compound; symmetry; case; method; calculated electronic band gap [eV]
orthorhombic Nb3Mo2Ru; Cmmm; +1.5% biaxial strain in the (001) plane; HSE06; 0.00
orthorhombic AlB5N3As3; Amm2; -; rev-vdW-DF2; 0.00
PdF2; Fm-3m; -; LDA; 0.00
C4HN5; P21/c; +1% uniaxial strain along [100]; GW (G₀W₀@PBEsol); 6.63